First-principles data

At the Stillinger-Weber (force field) level, a (110)-oriented Hg2SSe surface (space group I-42d) (6.4-Å-thick slab) shows a surface energy of 0.6 J/m2.

According to PBEsol, a (11-20)-oriented Al5PAsSb3 surface (space group R3m) (8.4-Å-thick slab) has a surface energy of 0.6 J/m2.